Simulation summary

crystal & space group & method & remark & mixing energy relative to NaInO$_{2}$ and LiInO$_{2}$ in the I$\bar{4}$2d structure [meV atom⁻¹] \\
\hline
NaLiIn$_{2}$O$_{4}$ & I$\bar{4}$, #82 & r2SCAN meta-GGA & doubtful: the cell and its end members may not have kept one structure & 20.35 \\